DFT results

With r²SCAN-D4//ωB97X-D3(BJ), we obtain for the reactant complex of the gas-phase oxidative addition Ir(MeCp) + SiH2Cl2 → IrH(SiHCl2)(MeCp) (triplet) (remark: not checked against measurements; strong spin-orbit coupling is left out) an enthalpy change from the free reactants at 298 K of -121.2 kJ/mol.